When the (100) surface of jeppeite (K2Ti6O13) [C2/m] is calculated with r2SCAN, the valence band maximum below the vacuum level is 6.03 eV. We ran r2SCAN+rVV10 on the (01-12) surface plane of MgCN<sub>2</sub> [R-3m, no. 166] and found that its valence band maximum below the vacuum level is 5.65 eV. We ran r2SCAN on the (01-12) surface plane of NaAgGa<sub>2</sub>O<sub>4</sub> [P-3m1, no. 164] and found that its valence band maximum below the vacuum level is 5.00 eV. When the (120) surface of Mg5Te4S [I-4] is calculated with r2SCAN+rVV10, the valence band maximum below the vacuum level is 6.03 eV. When the (10-1) surface plane of Ba<sub>2</sub>GeTe<sub>2</sub>Se<sub>2</sub> [P2<sub>1</sub>/m, no. 11] is calculated with r2SCAN+rVV10, the valence band maximum below the vacuum level is 4.33 eV. We ran r2SCAN on the (110) surface of AgHg2BS4 [Pmn21] and found that its valence band maximum below the vacuum level is 5.97 eV. When the (011) surface plane of Ag<sub>2</sub>ZnIn<sub>2</sub>S<sub>5</sub> [C222<sub>1</sub>, no. 20] is calculated with r2SCAN, the valence band maximum below the vacuum level is 6.06 eV. We ran r2SCAN on the (010) surface of Al4As2O9 [Pbam] and found that its valence band maximum below the vacuum level is 6.70 eV. We ran r2SCAN on the (101) surface of Y2Si3O3N4 [P-421m] and found that its valence band maximum below the vacuum level is 4.74 eV. When the (110) surface plane of Zn<sub>2</sub>As<sub>2</sub>O<sub>7</sub> [C2/m, no. 12] is calculated with r2SCAN, the valence band maximum below the vacuum level is 8.08 eV. When the (110) surface plane of Rb<sub>2</sub>S<sub>3</sub> [Cmc2<sub>1</sub>, no. 36] is calculated with r2SCAN+rVV10, the valence band maximum below the vacuum level is 3.76 eV. When the (10-10) surface plane of PrNHCl [P6<sub>3</sub>mc, no. 186] is calculated with r2SCAN+rVV10 (remark: 4f levels left out), the valence band maximum below the vacuum level is 4.81 eV.